DFT results

When neutral antisite La on the Ga sublattice (LaGa) (site 3 of 3) in Ga4La2Pd3Sn (space group No. 115) (30-atom host supercell, chemical potentials taken from the elemental phases) is calculated with HSE06 (remark: doubtful: it includes the strain energy of another functional's geometry), the defect formation enthalpy ΔHf is 1.7 eV. When neutral antisite vanadium on the Ti sublattice in CTi2V (space group No. 194) (32 atoms per supercell) is calculated with LDA (remark: doubtful: the cells may differ in a second way, such as a distortion that only some of them made, so their differences needn't come from the stated change), the DOS within ~0.4 eV of EF is 1.052 states/eV per atom. When CoPt5W2 (space group No. 38) is calculated with GGA-PBEsol, the theoretical band gap Eg is 0.0 eV. When CaCo3Ga2 (space group P6/mmm) is calculated with GGA-PBEsol, the DOS within ~0.4 eV of EF is 1.098 states/eV per atom, the degree of spin polarisation around EF is -53.94 % and the maximum local spin moment is 0.835 μ_B.